Calculated properties

| Crystal | System | Functional | Ge-F distance at the transition state (a bond that the reaction forms) [Å] | Ge-H distance at the transition state (a bond that the reaction forms) [Å] | Fluorine–hydrogen separation in the transition state for the bond that breaks [Å] | TS bond distance of the Ge–Ge bond cleaved in the reaction [Å] | ν_imag(TS) (lower bound) [cm⁻¹] |
|---|---|---|---|---|---|---|---|
| Ge(100)-(2×1):F with one F per dimer atom | etch step (*Ge)2GeF2 + HF(g) → (*Ge)GeF3 + *GeH (HF breaking the Ge-Ge back bond; once the site has reacted with 1 F2), 1.28 nm² cell | r²SCAN+rVV10 | 2.27 | 2.45 | 0.95 | 3.93 | 271 |